First-principles data

r2SCAN gives NaOH (caustic soda) (space group No. 4) a net spin moment of 0.00 μB per atom.
r2SCAN+rVV10 predicts that ZrGaSrN₃ (space group No. 160) has a net spin moment of 0.00 μB per atom.
r2SCAN predicts that CdCaK₂P₂ (space group No. 72) has a net spin moment of 0.00 μB per atom.
r2SCAN predicts that YTcGeSi (space group Cmcm) (remark: the magnetic order is undecided) has a net spin moment of 0.08 μB per atom.
r2SCAN+rVV10 gives Ag₂BaSiSe₄ (space group No. 121) a net spin moment of 0.00 μB per atom.
r2SCAN predicts that ThC₄ (space group No. 164) has a net spin moment of 0.00 μB per atom.
rev-vdW-DF2 predicts that cotunnite-type SnCl2 (space group Pnma) has a net spin moment of 0.00 μB per atom.
r2SCAN predicts that BiRuZr₆Se (space group No. 174) has a net spin moment of 0.00 μB per atom.
r2SCAN gives Co₂BaGeAs (space group No. 107) a net spin moment of 0.00 μB per atom.
r2SCAN predicts that Co₂MnB₄ (space group No. 71) has a net spin moment of 0.00 μB per atom.
r2SCAN+rVV10 predicts that CeCs₂Br₆ (space group No. 225) has a net spin moment of 0.00 μB per atom.
r2SCAN+rVV10 gives Rb₃Ge₂I₂Br₅ (space group No. 42) a net spin moment of 0.00 μB per atom.
r2SCAN predicts that Bi₃Tl₄Cs (space group No. 166) has a net spin moment of 0.00 μB per atom.
r2SCAN predicts that IrRbO₃ (space group No. 63) has a net spin moment of 0.02 μB per atom.
r2SCAN+rVV10 gives ScIrGe (space group P-62m) a net spin moment of 0.00 μB per atom.
PBEsol gives W₂BiLiO₈ (space group No. 5) a net spin moment of 0.00 μB per atom.
HSE06 gives Na2Ti6O13 (space group C2/m) a net spin moment of 0.00 μB per atom.
r2SCAN+rVV10 predicts that MgLu₃N (space group No. 221) has a net spin moment of 0.00 μB per atom.
r2SCAN+rVV10 predicts that InSiHS (space group No. 11) has a net spin moment of 0.00 μB per atom.
r2SCAN+rVV10 gives Cs₂AgBiCl₆ (caesium silver bismuth chloride) (space group No. 164) a net spin moment of 0.00 μB per atom.
r2SCAN gives PaB₂ (space group No. 191) a net spin moment of 0.00 μB per atom.
r2SCAN gives AgLuS₂ (space group No. 109) a net spin moment of 0.00 μB per atom.
r2SCAN gives K₂NbO₄H (space group No. 7) a net spin moment of 0.00 μB per atom.
r2SCAN gives AcBa₂N₂I (space group No. 7) a net spin moment of 0.00 μB per atom.